First-principles data

TiB2 (P6/mmm), interstitial C, another low site, C next to 2 B and 3 Ti, 1.61 Å from the nearest ideal B site
functional: r²SCAN+rVV10 on rescaled r²SCAN geometries
remark: not checked against measurements
site energy relative to the r2SCAN minimum, C surrounded by 2 B with displaced host B, ZPE-uncorrected: 0.09 eV